crystal, space group, system, functional, remark, result
ordered Mg0.75Hg0.25Te, "P-43m, No. 215", -, B1WC, -, calculated band gap 2.03 eV
CdCuAgSiTe4, "I-4, No. 82", (110)-plane biaxial strain: +1%, HSE06, -, volume 30.3 Å³ per atom
AlGa4As3N2, "C2, No. 5", -, HSE06, -, lattice constant a 11.34 Å; lattice constant b 5.190 Å; lattice constant c 8.121 Å; density 5.396 g/cm³; mean distance to the nearest neighbour 2.110 Å; β of the conventional cell 134.0 °
CuCaAs, "P63/mmc, No. 194", -, AM05, -, lowest optical phonon at the zone centre (negative if imaginary) 84.13 cm⁻¹
GaAgMgCa, "F-43m, No. 216", -, r2SCAN, -, resistivity at 300 K 23.0 μΩ cm
GeGaSbSe, "P3m1, No. 156", -, r²SCAN+D3(BJ), -, mean electron mass 0.17 electron masses
CoRuZrSc, "P4mm, No. 99", (100)-plane biaxial strain: -2.4%, r2SCAN, -, "density of states within about 0.2 eV of the Fermi level 0.417 states/eV per atom; mean Fermi velocity 3.663 10⁵ m/s; energy relative to the unstrained cell 20.29 meV/atom; mean in-plane stress, positive in tension -8.249 GPa"
LiTlS, P3m1, -, r2SCAN, -, energy of formation -0.89 eV per atom
Mg2HfTiO6, R3, "+1.5% uniaxial strain along [0001], other dimensions held", PBEsol, -, static permittivity 22.5
ordered Cs0.25Rb0.25K0.5I, "P2/m, No. 10", -, LDA, without LO-TO splitting, top optical phonon 129 cm⁻¹
ordered GeS0.2Se0.8, "C2/m, No. 12", -, HSE06, -, energy of formation -0.14 eV per atom
Ge3Ga3Sb3SeS2, P31m, -, r²SCAN+D3(BJ)-ATM, -, volume 26.5 Å³ per atom
CdInIr2, "P4/mmm, No. 123", -, MACE-MPA-0 (machine-learned potential), -, elastic constant C44 102.5 GPa; Poisson's ratio (Hill average) 0.356; longitudinal speed of sound in a polycrystal 3.996 km/s; transverse speed of sound in a polycrystal 1.889 km/s; elastic Debye temperature 246.2 K
TaVO4, "F222, No. 22", -, r²SCAN+rVV10, not the ground state, net moment 0.00 μB per atom
Ag2ZnPbTe4, I-42m, at 3 GPa, r2SCAN, -, density of states within about 0.2 eV of the Fermi level 0.251 states/eV per atom
GaAl3P3Sb, Cm, at 1 GPa, HSE06, -, longest distance from Ga to its first shell of neighbours 2.438 Å; change in volume -1.258 %